Computed values

near-interfacial interstitial H in a stack of nitrided SiO₂ on the polar faces of 4H-SiC, nitrided SiO₂/4H-SiC(0001) interface 1 (Si face), 1.9 Å into the a-SiO₂, bound to 1 N in the +1 charge state and 1 Si in the -1 state | TASK (remark: one site in one model; one charge is only metastable; the same calculation in HSE06 missed its lab check) | transition level above valence band of 4H-SiC (+1/0) 3.40 eV